Computed values

| crystal | space group | system | functional | remark | result |
|---|---|---|---|---|---|
| benzene adsorbed on amorphous SiO2 with 4.1 OH per nm² | - | coverage 0.69 per nm², intact | RPBE-D3//r²SCAN+rVV10 | the same calculation in r2SCAN+rVV10 missed its lab check; one small patch, and a learned potential made the glass; the surface is metastable, as it has a lower form | adsorption energy, defined as E(adsorbate/surface) − E(surface) − E(free adsorbate) -0.68 eV |
| monoclinic HfO2 | P21/c | F on O's site next to Mg on Hf's site, in its lowest form at each charge | hybrid DFT (HSE06) | not checked against measurements | min eig(P_ij), elastic dipole tensor, q = -1, E_F − E_VBM = 0 (positive for expansion) -3.6 eV; intermediate principal double-force moment of the defect (elastic dipole, positive = expansive), charge -1, Fermi level at the top of the valence band -0.6 eV; highest elastic dipole principal value for the defect with charge -1, Fermi level at the top of the valence band (expansion positive) 3.5 eV |
| splitting of the Si–Si bond of the Si model cluster SiH3-SiH3 on reaction with the HF2⁻ anion under aqueous conditions | - | microsolvated by 3 extra waters, 1 mol/L etchant, associative route | ωB97M-V/SMD//B3LYP-D4 | this method missed its lab check; no saddle was found, so a constrained structure stands in for it; in ωB97M-V/SMD it lies below a neighboring minimum, so is no barrier from that side | Gibbs free energy ΔG at 25 °C of the second transition state, in which the Si–Si bond breaks, referenced to infinitely separated reactants 88.5 kJ/mol |
| amorphous InGaZnO4 (cooled at 3 K/ps) | - | Ga atom (bonded to 4 O; 3.80 Å from the defect) at interstitial H (charge +1; as a hydroxyl; nearest metals Ga at 2.3 Å, Ga at 2.6 Å, In at 2.8 Å, In at 3.1 Å and In at 3.1 Å) | LAK on r²SCAN geometries | such values missed their lab check; a learned potential made the glass | gallium-71 quadrupolar coupling C_Q 19.3 MHz |
| tungsten monocarbide (WC) | P-6m2, hexagonal | WC-type phase, stretched in the [10-10] direction under uniaxial stress conditions | RPBE | - | σ_true (tension, ε = 15%) 62.6 GPa; σ_true (tension, ε = 17.5%) 67.2 GPa; σ_true (tension, ε = 20%) 70.0 GPa; σ_true (tension, ε = 22.5%) 70.7 GPa; σ_true (tension, ε = 25%) 69.8 GPa; σ_true (tension, ε = 27.5%) 66.8 GPa |
| Ga–Se pair (neutral atoms, isolated) | - | CM-frame energies, classical scattering off the repulsive wall of the lowest electronic state found | scalar-relativistic r²SCAN | not checked against measurements | σ_m at 100 eV 3.78 Å²; σ_m at 300 eV 2.38 Å²; σ_m at 1000 eV 1.35 Å²; σ_m at 3000 eV 0.694 Å² |
| Si(110), with one H on each top Si atom | - | etch step (*Si)(*SiH)2SiH + HF(g) → (*Si)(*SiH)2SiF + H2(g) (HF replacing H), 1.25 nm² cell | transition-state theory on HSE06-D3(BJ)//r²SCAN+rVV10 with a CCSD(T) cluster correction | r2SCAN+rVV10 missed its lab check on barriers | log10 of the forward rate per vacant site (s⁻¹) from the gas at a reactant partial pressure of 1 Torr and 25 °C -22.8; log10 of the forward rate per vacant site (s⁻¹) from the gas at a reactant partial pressure of 1 Torr and 250 °C -11.6; log10 of the forward rate per vacant site (s⁻¹) from the gas at a reactant partial pressure of 1 Torr and 600 °C -5.5 |
| gaseous CF2CFCF2 | - | name: pentafluoroallyl radical | ωB97X-D3(BJ) | - | minimum bond length d_min(C–F) 1.316 angstrom; largest carbon–fluorine bond length 1.342 angstrom; C–C bond length 1.379 angstrom |
| pristine Ir(111) | - | Cl atom (bonded to 3 Ir of the surface) of the adsorbed product of the step TaCl5 → TaCl4* + Cl*, coverage 0.98 × 10¹⁴ cm⁻² | PBEsol ΔSCF on r²SCAN+rVV10 geometries | not checked against measurements; the product may have lower forms | ΔE_B(Cl 2p3/2) vs. the mean for inequivalent Ta-bound Cl in TaCl5(g) after adding the work function Φ of the adsorbate-free surface -1.47 eV |
| sapphire (aluminium oxide) | - | Cu incorporated on the Al sublattice (Cu_Al), most stable geometry for each charge state | DD-r²SCAN | the supercell may bias an open shell's anisotropy; not checked against measurements | sensitivity of the defect formation energy to biaxial tensile strain in the (001) plane, charge state -1, electron chemical potential at the VBM -234 meV/%; strain sensitivity of the defect formation energy under [100] uniaxial tensile stress, signed minimum over orientations (q = -1, Fermi level at VBM) -104 meV/%; maximum strain derivative of the defect formation energy over orientations, uniaxial tension along [100], charge state -1, Fermi level at the VBM -61 meV/% |
| monoclinic gallia | - | Co incorporated on the Ga sublattice (Co_Ga), charge +1, spin 1/2, on the Ga site with 6 O at a mean 2.00 Å, about Cs symmetry, nucleus: Ga with 4 O at 1.82 to 1.90 Å, 3.3 Å from the atom with the most spin | hybrid DFT (HSE06) | - | e²qQ/h for ⁶⁹Ga 18.3 MHz; quadrupole asymmetry parameter 0.41; Voronoi atomic spin population ρ 0.002 electrons; spin-up minus spin-down s occupation in the atom's PAW sphere 0.001 electrons; p contribution to the site's PAW-sphere spin magnetisation 0.002 electrons |
| substitutional Si atom in the top layer of W(100) | - | - | rev-vdW-DF2 | this method missed its lab check on pure metals | energy to replace one tungsten atom with silicon using the elemental solids as reservoirs -1.60 eV; energy of the impurity at this site relative to the same kind of site 4.6 Å deep (negative means more stable here) -2.48 eV |
| HfO2:Co (Pca2₁, 3.12% cation-site substitution, 1.56% of O sites vacant for charge balance) | - | zero stress, single Hf31CoO63 SQS, single domain, axis 1 ∥ long axis, axis 3 ∥ P (fluorite reference) | DFT (PBEsol) | not checked against measurements | e33 -1.28 C/m2; e31 -1.52 C/m2; e32 -1.46 C/m2; e15 -0.23 C/m2; e24 0.64 C/m2 |
| Al(N(CH3)2)2F adsorbed on Al-terminated γ-TiAl(110) | - | - | RPBE//rev-vdW-DF2 | the same calculation in rev-vdW-DF2 missed its lab check on binding energies | adsorption Gibbs free energy ΔG_ads(T, p) at T = 200 °C and p = 10 Pa, harmonic approximation 0.01 eV; adsorption Gibbs free energy ΔG_ads(T, p) at T = 300 °C and p = 10 Pa, harmonic approximation 0.33 eV; adsorption Gibbs free energy ΔG_ads(T, p) at T = 400 °C and p = 10 Pa, harmonic approximation 0.65 eV |
| bare Pt(111) surface | - | one impact of a neutral 14.3 eV Xe atom, θ_i = 45° from the normal, impact parameters b_1 = 0.97 Å and b_2 = 1.34 Å (both top-layer Pt), T_s = 0 K, at F_max on the projectile | DFT (r2SCAN) | not checked against measurements; one trajectory, not a mean | E_pot − E_pot(slab at rest, projectile at ∞) 6.41 eV |
| balanced reaction MoCl4(g) + 2 SiH4(g) ⟶ Mo(s) + 4 H2(g) + 2 SiCl2(g) | - | - | r²SCAN+rVV10//rev-vdW-DF2 | this method missed its lab check, putting depositions too far uphill | E_elec(products) − E_elec(reactants) 1.00 eV; free energy of reaction, ΔG_r, at 200 °C and a partial pressure of 1 bar for each gas -0.92 eV; free energy of reaction, ΔG_r, at 300 °C and a partial pressure of 1 bar for each gas -1.28 eV; free energy of reaction, ΔG_r, at 400 °C and a partial pressure of 1 bar for each gas -1.65 eV |
| splitting of a free ReO2F molecule into neutral ReO2 and F fragments | - | - | B2GP-PLYP-D3(BJ)//ωB97X-D3(BJ) | not checked against measurements | BDE(0 K) 6.14 eV |
| aqueous conversion of [MoO2(C2H3O2)(C2H4O2)(OH)(H2O)] (distorted octahedral, singlet, ligand bound by 2 carboxyl O, protonated at carboxyl O) to [MoO2(C2H3O2)2] (octahedral, singlet, ligand bound by 4 carboxyl O) | - | balanced by liquid water; ligand, in any protonation state: acetate | PBE0-D3(BJ)/SMD//B3LYP-D4 with no outer waters | not checked against measurements | standard Gibbs free energy change at 25 °C 5.0 kJ/mol |
| Ga dangling bond back-bonded to three N atoms near the SiO2/GaN(1-100) interface | - | 0.7 Å into the GaN from interface 1, total charge 0, reaction: Ga• + H2 → Ga-H + H | LC-ωPBE | one path at one site in one model; not checked against measurements | initial-state energy relative to the isolated neutral dangling bond and gas-phase H2 0.46 eV; reaction energy for infinitely separated reactants and products 1.03 eV |
| bare Cu(111) surface | - | tetrakis(dimethylamido)hafnium adsorbed on a full inhibitor layer of ethanethiol (bound by EtSH → C2H5S* + ½ H2; 6.1 per nm²), less one molecule per cell,, 1.48 nm² surface unit cell | transition-state theory on r²SCAN+rVV10 | not checked against measurements; with estimated vibrations | Arrhenius E_a for molecular desorption at 250 °C 0.67 eV; log10 of the pre-exponential for desorption of the adsorbed molecule without reaction, in s⁻¹, at 250 °C 19.1; decadic logarithm of the molecular desorption rate constant in s⁻¹ at 150 °C 11.1; decadic logarithm of the molecular desorption rate constant in s⁻¹ at 250 °C 12.7 |
| thermal ALD of Rh on Rh(211) from [RhCl(CO)2]2, then HCOOH | - | doses: 10 Pa for 2 s then 100 Pa for 10 s, with 5 s purges | a mean-field microkinetic model on RPBE//rev-vdW-DF2 (worse than guessing on published processes) | this model missed its lab check; every site acts as a step edge in the model; the model has no sink for the precursor's carbon, so any that stays limits growth; unlimited, CVD-like growth from an endless supply of gas | net areal density of Rh atoms added per cycle at 400 °C 24000 atoms/nm² |
| a 2-atom Cu cluster on θ-TaN(0001), with a full layer of NH in the places of the next N | - | lowest form found, unreacted with the surface | DFT (PBEsol) | the same calculation in r2SCAN+rVV10 missed its lab check; an idealized termination | energy released per atom when isolated adatoms aggregate into the cluster (positive if exothermic) -0.04 eV; adatom detachment energy (one atom, final state an isolated adatom) -0.09 eV; E_form per atom (vs. bulk metal) 2.10 eV; E_b/n relative to isolated gas-phase atoms (positive = bound) 1.98 eV |
| gas-phase dissociative electron attachment e⁻ + Ni(NMe2) → Ni + NMe2⁻ | - | - | CCSD(T)//ωB97X-D3(BJ) | not checked against measurements; spin-contaminated | thermochemical threshold at 0 K 1.93 eV |
| (Ca, Sn)-codoped w-GaN with Ca on 8.33% and Sn on 8.33% of cation sites | - | fully relaxed Ga40Ca4Sn4N48 supercell, one special quasi-random structure | DFT-LDA | not checked against measurements | kt² 3.1 % |